OH-covered m-HfO2(-111) (terminal hydroxyls: 2.3 nm⁻², bridging hydroxyls: 2.3 nm⁻²), full inhibitor layer of (dimethylamino)trimethylsilane (bound by SiMe3(NMe2) + H* → SiC3H9* + C2H7N), 1.31 nm² cell, 3.1 molecules per nm² by r2SCAN+rVV10 → mean length of the Si-O bonds to the surface 1.64 Å, mean Bader charge of a molecule's largest adsorbed fragment 0.83 e, change in the cell's dipole moment from the uninhibited surface (positive if its positive end points outward) 0.37 e Å